* Na12BeTe3F8 in I-43m: r²SCAN percentage of the positive CTE contribution offset by negative-Grüneisen modes at 300 K (r2SCAN) 0.0 %, E·⟨αL⟩² (⟨αL⟩ from r2SCAN at T = 300 K) 54.6 J/(m³ K²)